{"formula": "VO(OH)", "sg": "R3m, rhombohedral", "case": "(01-18) facet", "xc": "r2SCAN+rVV10", "surface formation energy [J m⁻²]": 1.12}
{"formula": "rutile-type FeO2", "case": "(1 0 0) facet", "xc": "r2SCAN", "surface formation energy [J m⁻²]": 0.56}
{"formula": "NaSr6Mg23", "sg": "Fm-3m, cubic", "case": "(3 1 1) facet", "xc": "r2SCAN", "surface formation energy [J m⁻²]": 0.64}
{"formula": "ScV2MoC3H", "sg": "R3m, rhombohedral", "case": "(0001) facet", "xc": "r2SCAN", "surface formation energy [J m⁻²]": 1.89}
{"formula": "Be3Al2GeSe4", "sg": "C2", "case": "(112) surface", "xc": "r2SCAN+rVV10", "surface formation energy [J m⁻²]": 0.71}
{"formula": "Zn3WN4", "sg": "Pmn21", "case": "(120) surface", "xc": "r2SCAN", "surface formation energy [J m⁻²]": 1.07}
{"formula": "NbO2", "sg": "I41/amd, tetragonal", "case": "(1 0 2) facet", "xc": "r2SCAN", "surface formation energy [J m⁻²]": 1.10}
{"formula": "ScGaTi2NbSbO12", "sg": "Cm", "case": "(110) surface", "xc": "r2SCAN", "surface formation energy [J m⁻²]": 1.11}
{"formula": "Mg3N2", "sg": "Pbcn, orthorhombic", "case": "(2 1 1) facet", "xc": "r2SCAN", "surface formation energy [J m⁻²]": 1.60}
{"formula": "BeCd2ZnAs8", "sg": "P1, triclinic", "case": "(2 0 1) facet", "xc": "r2SCAN+rVV10", "remark": "may be polar", "surface formation energy [J m⁻²]": 0.67}
{"formula": "Rb2PdP2", "sg": "Cmcm", "case": "(130) surface", "xc": "r2SCAN+rVV10", "remark": "may be polar", "surface formation energy [J m⁻²]": 0.52}
{"formula": "Cs4GaAlBi4", "sg": "Pnma, orthorhombic", "case": "(1 0 0) facet", "xc": "r2SCAN", "surface formation energy [J m⁻²]": 0.18}